Computed values

Crystal, Space group, Method, Theoretical band gap [eV], experiment
chalcopyrite CuAlSe₂, "I-42d, #122", TASK, 2.34, "band gap 2.67 eV (chalcopyrite, 298 K)"